[DD-PBE0 on HSE06 geometries] wurtzite AlN in P63mc, Hf on Al's site next to a vacancy of Al, charge 0, spin 1, about Cs symmetry, nucleus: Al with 4 N at 1.87 to 1.89 Å, 1.87 Å from the atom with the most spin, mean of 2 alike, the higher in isotropic coupling's size of 2 such: ²⁷Al quadrupolar coupling constant = 2.97 MHz, site spin magnetisation (Voronoi-cell integration) = 0.000 electrons
[PBEsol on HSE06 geometries] alpha-Al2O3 in R-3c, Mn on Al's site, charge +1, spin 3/2, about C3 symmetry, nucleus: Al with 6 O at 1.84 to 1.99 Å, 2.82 Å from the atom with the most spin, mean of 3 alike: ²⁷Al quadrupolar coupling constant = -1.96 MHz, site spin magnetisation (Voronoi-cell integration) = 0.004 electrons